Simulation summary

NaAgSe in Pnma by HSE06 -> computed E_g^dir 0.81 eV, computed band-gap energy (incl. SOC) 0.77 eV
ScUF6 in Fm-3m by HSE06 -> computed E_g^dir 2.53 eV
NH4(HF)7F in P21/c by HSE06 -> computed E_g^dir 9.98 eV, computed band-gap energy (incl. SOC) 9.98 eV
FrH4I3 in C2/m by r²SCAN+rVV10 -> computed E_g^dir 2.14 eV, computed band-gap energy (incl. SOC) 1.72 eV, computed direct gap E_g,dir with spin-orbit coupling included 1.92 eV